DFT results

low-cristobalite SiO$_{2}$(101) carrying 4.9 single (Q³) SiOH groups per 100 Å², reaction O-SnCl3* + H2O → O-SnCl2(OH)* + HCl (co-reactant's ligand exchange; following O-H* + SnCl4 → O-SnCl3* + HCl; the grafted Sn is bonded to one O of the surface), simulation cell of area 1.63 nm²
functional: transition-state theory on HSE06-D3(BJ)//r2SCAN+rVV10
remark: r2SCAN+rVV10 missed its lab check on barriers; the products lie above the transition state
common logarithm of the rate coefficient in s⁻¹ for reaction from the adsorbed state at T = 400 °C: 5.7

hydroxylated monoclinic HfO$_{2}$($\bar{1}$11) surface bearing 2.3 terminal OH and 2.3 bridging OH per nm², reaction O-BCl2* + H2O → O-BCl(OH)* + HCl (co-reactant's ligand exchange; following O-H* + BCl3 → O-BCl2* + HCl; the grafted B is bonded to two O of the surface), simulation cell of area 1.31 nm²
functional: r2SCAN+rVV10
remark: not checked against measurements; the reference surface relaxed to a lower form
initial-state adsorption energy ΔE$_{ads}$ (negative if energetically favourable): -1.30 eV
reaction energy from separated reactants to separated products at the most favorable site found: -0.28 eV